DFT results

## Hf9TaNb2O3 (space group P-3m1)
DFT (PBEsol) results
remark: doubtful: the cell and its end members may not have kept one structure
ΔE_mix vs. Pm-3m Hf3NbO and Pm-3m Hf3TaO: -0.319 meV atom⁻¹

## Hf9Ta2NbO3 (space group P-3m1)
AM05 results
remark: doubtful: it includes the strain energy of another functional's geometry
ΔE_mix vs. Pm-3m Hf3NbO and Pm-3m Hf3TaO: -0.251 meV atom⁻¹